Calculated properties

- Ba2CaAu in P4/mmm: PET-MAD-S 1.6 (machine-learned potential) formation enthalpy -0.4 eV per atom
- Co2Si in Fm-3m: HSE06 (remark: doubtful) formation enthalpy 0.2 eV per atom [lab value: Co2Si (Pnma): formation enthalpy = -28 kcal/mol (298 K)]